monoclinic Ca$_{4}$Al$_{2}$Si$_{2}$O$_{11}$(11$\bar{1}$) slab (space group Cc, monoclinic) by r2SCAN → surface energy 1.30 J/m2
orthorhombic Rh$_{2}$ZrSi(130) slab (space group Cmcm, orthorhombic) by r2SCAN → surface energy 1.95 J/m2